First-principles data

TiZrS2Se2, two-dimensional structure by DFT (PBEsol) → workfunction 5.50 eV
Fe2AsCl, two-dimensional structure by vdW-DF-cx (remark: doubtful) → workfunction 5.32 eV
FeCr2InO4Br4, two-dimensional structure by DFT (PBE) (remark: not the ground state) → workfunction 5.66 eV
HfSiTe, two-dimensional structure, +2% biaxial strain in its plane by MS2 → workfunction 4.85 eV
MoTaSe4, two-dimensional structure, +1.2% biaxial strain in its plane by DFT (PBEsol) → workfunction 5.50 eV
ordered FeSe0.5Te0.5, two-dimensional structure by DFT (PBEsol) (remark: doubtful) → workfunction 4.72 eV
NbSe2, two-dimensional structure, +2% biaxial strain in its plane by DFT (LDA) → workfunction 5.83 eV
CeLaTe6, sheet by DFT (PBEsol) → workfunction 4.75 eV
Fe2SbPSe6, two-dimensional structure by DFT (PBE) (remark: doubtful) → workfunction 4.90 eV
MoReSe4, sheet, +1.5% uniaxial strain along a shortest lattice vector by DFT (PBE) → workfunction 4.26 eV
ReSeTe, sheet by RPBE (remark: doubtful) → workfunction 3.49 eV
Cu2Sb2Se5, two-dimensional structure, +1% biaxial strain in its plane by DFT (PBE) → workfunction 5.03 eV
WTe2, two-dimensional structure, +1% uniaxial strain in its plane, at right angles to a shortest lattice vector by DFT (PBE) → workfunction 4.42 eV
InSb, two-dimensional structure by DFT (PBE) → workfunction 4.65 eV
MoZrSe2Te2, two-dimensional structure, on the lattice of ZrVSe2Te2 by DFT (PBEsol) (remark: doubtful) → workfunction 4.68 eV
TiSe2, two-dimensional structure by rev-vdW-DF2 → workfunction 5.40 eV